DFT-r2SCAN run on Ti₆SnBi (Pm-3) finished: ε′(633 nm) = -1.1, dielectric loss factor ε″ at 633 nm wavelength = 23
DFT-HSE06 run on HfNiC (P-62m) finished: theoretical band-gap energy = 0.00 eV
r2SCAN+rVV10 run on C12H11AgF3N3O3S2 (P-1) finished: nitrogen 2p occupation number per atom = 3.6, normalized first moment of the occupied N 2p projected density of states about the VBM = -4.69 eV, hydrogen 1s occupation number per atom = 0.7, normalized first moment of the occupied H 1s projected density of states about the VBM = -5.87 eV, sulfur 3p occupation number per atom = 2.6, normalized first moment of the occupied S 3p projected density of states about the VBM = -3.98 eV
DFT-r2SCAN run on Cu₃(P₂O₇)₂ (P-1) finished: magnetic moment per atom = 0.00 Bohr magnetons per atom
DFT-r2SCAN run on La₂AgAl₂ (C2/m) (remark: metallic, and in good metals electrons carry most of the heat) finished: B/G = 2.30, vl = 3.73 km/s, transverse sound velocity = 1.96 km/s, mean acoustic wave velocity = 2.19 km/s, Debye temperature TD = 219 K, glass limit of κ_lat = 0.48 W/m·K
DFT-r2SCAN run on ScZr₂NiIr₂Al₃ (Amm2), 193Ir Mössbauer spectrum finished: δ(Ir) relative to metallic Ir = 1.98 mm/s
DFT-r2SCAN run on Sc₂ZnS (Cmcm) finished: scandium 3d occupation number per atom = 2.0, occupied Sc 3d band center relative to the Fermi level = -2.22 eV, zinc 3d occupation number per atom = 9.9, occupied Zn 3d band center relative to the Fermi level = -7.34 eV, sulfur 3p occupation number per atom = 4.8, occupied S 3p band center relative to the Fermi level = -5.32 eV
DFT-r2SCAN run on SrLa₁₁ (P6/mmm) finished: single-crystal elastic constant C11 = 43.5 GPa, single-crystal elastic constant C12 = 16.0 GPa, single-crystal elastic constant C13 = 9.0 GPa, single-crystal elastic constant C33 = 47.5 GPa, single-crystal elastic constant C44 = 12.0 GPa
DFT-r2SCAN run on La₂CoPd₃As₄ (P-4m2) finished: Drude plasma energy ħΩ_p = 3.04 eV, RMS Fermi velocity = 5.17 ×10⁵ m/s, ρ0λ product = 29.0 ×10⁻¹⁶ Ω m², minimum plasma frequency = 1.72 eV, maximum plasma frequency = 3.52 eV, best-axis ρλ = 21.6 ×10⁻¹⁶ Ω m²
DFT-r2SCAN run on PuAgSn (P6₃/mmc) finished: Drude plasma energy ħΩ_p = 3.58 eV, RMS Fermi velocity = 3.15 ×10⁵ m/s, ρ0λ product = 18.2 ×10⁻¹⁶ Ω m², minimum plasma frequency = 2.25 eV, maximum plasma frequency = 5.32 eV, best-axis ρλ = 9.41 ×10⁻¹⁶ Ω m²
DFT-r2SCAN run on Sc₂CoNi₂ (Immm) finished: magnitude of the Co quadrupole coupling constant = 22.5 MHz, highest Co NQR frequency = 4.56 MHz, zz component of the Ni electric-field-gradient tensor in its principal axis system = -3.85 ×10²¹ V/m², nickel electric field gradient (EFG) asymmetry parameter = 0.86, magnitude of the Ni quadrupole coupling constant = 15.1 MHz, highest Ni NQR frequency = 8.41 MHz
r2SCAN+rVV10 run on AgIr₄Te₈ (F-43m) finished: heat of formation = -0.24 eV per atom
DFT-r2SCAN run on La₂Pd₄Ga₃Bi (P-4m2) finished: absorption cross section per particle volume (C_abs/V) for a small sphere immersed in water, 400 to 700 nm = 25 μm²/μm³, absorption cross section per particle volume (C_abs/V) for a small sphere immersed in water, 700 to 1350 nm = 4.8 μm²/μm³
DFT-r2SCAN run on La₂Ir₄ZnSn₃ (P-4m2) finished: unscreened Drude plasma frequency ħω_p = 3.53 eV, lowest of the three principal unscreened plasma energies = 2.90 eV, position of the lowest plasmon resonance = 13.87 eV, αs (opaque sample) = 45 %, fraction of daylight transmitted by a 10-nm-thick film = 24 %, hyperbolic window width = 0.00 eV
r2SCAN+U+rVV10 run on Rb2FeSnBr6 (Immm) finished: heat of formation = -1.28 eV per atom
DFT-r2SCAN run on LaPdIn₄Ga₂ (P4/mmm) finished: bulk modulus K = 74 GPa
DFT-r2SCAN run on LaHfRh (P4/nmm) (remark: metallic, and in good metals electrons carry most of the heat) finished: B/G = 4.37, vl = 3.51 km/s, transverse sound velocity = 1.47 km/s, mean acoustic wave velocity = 1.66 km/s, Debye temperature TD = 171 K, glass limit of κ_lat = 0.43 W/m·K
DFT-r2SCAN run on TiCrSi (P4/nmm) finished: V/N = 14.4 Å³/atom
DFT-HSE06 run on Ba₂ScGaTe₅ (Cmc2₁) finished: theoretical band-gap energy = 1.19 eV
DFT-r2SCAN run on Gd₃YO₆ (Cmc2₁) finished: NN Y–O separation = 2.15 Å, NN Gd–O separation = 2.27 Å
r2SCAN+rVV10 run on Zn(NH₃)₂(NH₂)Br (P2₁/c) finished: hole effective mass along b = 5.0 m₀, effective mass of holes in the c direction = 7.9 m₀
r2SCAN+U run on CsFeMo₂O₈ (P-3m1) finished: zz component of the Cs electric-field-gradient tensor in its principal axis system = -3.92 ×10²¹ V/m², cesium electric field gradient (EFG) asymmetry parameter = 0.00, magnitude of the Cs quadrupole coupling constant = 0.325 MHz, highest Cs NQR frequency = 0.070 MHz, zz component of the Fe electric-field-gradient tensor in its principal axis system = -0.37 ×10²¹ V/m², iron electric field gradient (EFG) asymmetry parameter = 0.03
DFT-r2SCAN run on K₃ErSi₃O₈(OH)₂ (Pnma) finished: modulus of rigidity = 31.6 GPa, E = 79.9 GPa, Poisson's coefficient ν = 0.26, mass per unit volume = 3.41 g cm⁻³, incompressibility K = 52.7 GPa, elastic anisotropy (universal index) = 0.99
DFT-r2SCAN run on Tl₂YNpO₆ (Fm-3m) finished: thallium 6s occupation number per atom = 1.8, normalized first moment of the occupied Tl 6s projected density of states about the VBM = -3.14 eV, thallium 6p occupation number per atom = 0.5, normalized first moment of the occupied Tl 6p projected density of states about the VBM = -3.27 eV, yttrium 4d occupation number per atom = 1.2, normalized first moment of the occupied Y 4d projected density of states about the VBM = -3.64 eV
DFT-r2SCAN run on L21 LuAu₂In finished: electronic density of states at the Fermi level N(EF) = 0.39 per eV per atom
r2SCAN+rVV10 run on Hg₂PaBr₅ (I4/mmm) finished: Hg 5d PDOS at EF (states/eV/Hg atom) = 0.008, Pa 6d PDOS at EF (states/eV/Pa atom) = 0.004, Pa 5f PDOS at EF (states/eV/Pa atom) = 4.42, Br 4p PDOS at EF (states/eV/Br atom) = 0.001
DFT-r2SCAN run on ScZnInSn (Pmmm) finished: indium 5p occupation number per atom = 2.4, occupied In 5p band center relative to the Fermi level = -3.66 eV, tin 5s occupation number per atom = 1.4, occupied Sn 5s band center relative to the Fermi level = -7.74 eV, tin 5p occupation number per atom = 3.0, occupied Sn 5p band center relative to the Fermi level = -3.44 eV
r2SCAN+rVV10 shifted to the HSE06 gap run on Mg(SCN)₂·4H₂O (P2₁/c) finished: direct absorption onset at α = 1 μm⁻¹ = 5.81 eV, theoretical absorption onset relative to the band gap = 0.42 eV, direct absorption onset at α = 10 μm⁻¹ = 6.07 eV, 589 nm absorption coefficient due to k-conserving transitions = 0.00 per μm, limiting efficiency of a 0.5-micrometre-thick solar cell based on the direct absorption spectrum = 0.0 %
DFT-r2SCAN run on Y3Ga5 (Cmcm) finished: Y 4d PDOS at EF (states/eV/Y atom) = 0.72, Ga 4s PDOS at EF (states/eV/Ga atom) = 0.030, Ga 4p PDOS at EF (states/eV/Ga atom) = 0.29
r2SCAN+rVV10 run on α-Cs₂CdI₄ finished: single-crystal elastic constant C11 = 17.3 GPa, single-crystal elastic constant C12 = 4.7 GPa, single-crystal elastic constant C13 = 7.6 GPa, single-crystal elastic constant C22 = 20.1 GPa, single-crystal elastic constant C23 = 5.5 GPa, single-crystal elastic constant C33 = 22.7 GPa
DFT-r2SCAN run on Mg₂Rh₂IrZn₅ (P4/mbm) finished: D(EF) with spin-orbit interaction = 0.45 per eV per atom, cohesive energy per atom with spin-orbit coupling (SOC) = 3.10 eV per atom
DFT-r2SCAN run on ScCu₆Al (Pm-3) finished: spectral reflectance R(λ) at 450 nm = 53 %, spectral reflectance R(λ) at 550 nm = 58 %, spectral reflectance R(λ) at 633 nm = 57 %, spectral reflectance R(λ) at 650 nm = 57 %